Relaxed structures from a DFT study of the reaction Sc(N(CH3)2)3* → Sc(CH3NCH2)(N(CH3)2)2* + H* on Al/Sc-terminated Al3Sc(111) precovered with 3.4 N(CH3)2 per nm²

They can include metastable forms and reference structures, such as a clean host or a free molecule. Learned potentials proposed many of the starting structures, and made any amorphous part.

A slab (Al84C14H42N7Sc28), relaxed in rev-vdW-DF2 with the first 56 atoms held:
175
Lattice="15.3199 0 0 -7.66 13.2674 0 0 0 25" pbc="T T F"
Sc 0 0 6
Al 7.66 0 6
Al 2.736 0.948 6
Al 10.396 0.948 6
Sc 5.471 1.895 6
Al 13.131 1.895 6
Al 0.547 2.843 6
Al 8.207 2.843 6
Al 3.283 3.791 6
Sc 10.943 3.791 6
Al -1.641 4.738 6
Al 6.019 4.738 6
Sc 1.094 5.686 6
Al 8.754 5.686 6
Al -3.83 6.634 6
Al 3.83 6.634 6
Al -1.094 7.581 6
Sc 6.566 7.581 6
Al 1.641 8.529 6
Al 9.301 8.529 6
Sc -3.283 9.477 6
Al 4.377 9.477 6
Al -0.547 10.424 6
Al 7.113 10.424 6
Al -5.471 11.372 6
Sc 2.189 11.372 6
Al -2.736 12.32 6
Al 4.924 12.32 6
Al 6.019 0.316 8.364
Al 13.678 0.316 8.364
Al 1.094 1.264 8.364
Sc 8.754 1.264 8.364
Al 3.83 2.211 8.364
Al 11.49 2.211 8.364
Sc -1.094 3.159 8.364
Al 6.566 3.159 8.364
Al 1.641 4.107 8.364
Al 9.301 4.107 8.364
Sc 4.377 5.054 8.364
Al 12.037 5.054 8.364
Al -0.547 6.002 8.364
Al 7.113 6.002 8.364
Al 2.189 6.95 8.364
Sc 9.848 6.95 8.364
Al -2.736 7.897 8.364
Al 4.924 7.897 8.364
Sc 0 8.845 8.364
Al 7.66 8.845 8.364
Al -4.924 9.793 8.364
Al 2.736 9.793 8.364
Al -2.189 10.74 8.364
Sc 5.471 10.74 8.364
Al 0.547 11.688 8.364
Al 8.207 11.688 8.364
Sc -4.377 12.636 8.364
Al 3.283 12.636 8.364
Al 4.361 0.588 10.749
Sc 12.072 0.591 10.749
Al 7.146 1.547 10.737
Sc 2.21 2.502 10.742
Al 4.926 3.474 10.75
Al 12.569 3.454 10.71
Al 10.42 5.335 10.713
Sc -2.162 6.303 10.71
Al 8.185 7.237 10.7
Al 6.04 9.141 10.748
Al 1.052 10.079 10.727
Sc 8.784 10.059 10.701
Al 3.846 11.023 10.71
Sc -1.088 12.017 10.744
Al 1.65 12.938 10.72
Al -0.529 1.541 10.763
Al 9.836 2.473 10.79
Al -0.006 4.436 10.818
Sc 7.695 4.373 10.767
Al 5.457 6.261 10.786
Al 0.576 7.233 10.791
Al -4.407 8.162 10.822
Al -1.647 9.186 10.771
Al -3.814 11.043 10.756
Al -6.047 12.96 10.786
Al 2.719 5.35 10.854
Sc 3.313 8.173 10.878
Al 6.573 11.975 10.893
Al 0.469 2.91 12.943
Al -5.463 11.489 12.918
Al 10.373 0.815 13.026
Sc 5.477 1.866 13.021
Al 13.141 2.082 12.992
Al 8.758 5.843 12.967
Al 11.446 6.512 12.989
Al -1.16 7.759 13.006
Sc 2.151 11.368 13.01
Al 6.007 4.622 13.084
Al 1.46 8.644 13.051
Al 4.408 9.657 13.088
Al 7.14 10.335 13.053
Al 7.672 0.028 13.247
Sc 10.811 3.748 13.185
Al 3.336 3.836 13.161
Sc 6.465 7.546 13.179
Al -2.777 12.341 13.244
Sc -3.438 9.491 13.264
Al -0.62 10.471 13.331
Al 2.803 1.009 13.412
Al -1.791 4.775 13.369
Al 9.208 8.444 13.365
Sc 0.015 0.071 13.534
Al 8.123 2.761 13.494
Al 4.88 12.296 13.483
Sc 0.967 5.727 13.58
Al 3.817 6.571 13.976
N -4.992 8.907 14.949
N 9.407 3.27 14.962
N 1.739 0.725 15.065
N -0.83 5.184 15.07
N 5.356 7.106 15.149
N 5.996 12.833 15.063
H 12.699 1.463 15.322
H 1.211 2.771 15.31
H 8.648 5.252 15.256
N 2.33 6.463 15.287
H -3.995 7.042 15.29
H 9.089 10.606 15.275
H 10.055 1.263 15.377
H -0.791 3.078 15.393
H -1.222 7.274 15.401
H 2.095 8.588 15.436
H -4.905 12.153 15.392
H 6.022 5.104 15.527
H 4.63 9.095 15.505
H 6.792 10.889 15.457
H 2.825 4.449 15.776
C 9.001 4.385 15.836
C -4.521 7.834 15.841
C 9.585 9.809 15.844
C 13.066 0.612 15.918
C 1.538 1.909 15.908
C 9.768 2.187 15.9
C -0.976 4.005 15.945
C -1.28 6.301 15.917
C 5.955 6.083 16.026
C 1.977 7.678 16.049
C 5.224 8.307 15.996
C 6.351 11.744 15.992
C -5.292 13.006 15.959
H 6.218 8.736 16.229
C 2.473 5.369 16.267
H -2.325 6.153 16.25
H 6.975 6.379 16.333
H 2.48 2.197 16.417
H -2.008 3.95 16.353
H 9.954 7.357 16.38
H 0.935 7.656 16.404
H 8.8 9.252 16.398
H 3.227 0.188 16.497
H 12.209 0.215 16.498
H 10.618 2.498 16.536
H 8.183 4.081 16.52
H 9.852 4.725 16.456
H 5.458 11.374 16.537
H 13.811 0.997 16.64
H 8.919 1.937 16.567
H -3.825 8.242 16.598
H -5.063 10.271 16.59
H 0.781 1.718 16.692
H 7.081 12.097 16.744
H -6.008 12.638 16.718
H -0.283 4.053 16.806
H 1.511 5.148 16.764
H -0.658 6.363 16.829
H 2.628 7.788 16.936
H 5.359 5.95 16.951
H 4.738 8.065 16.961
H 3.199 5.633 17.06
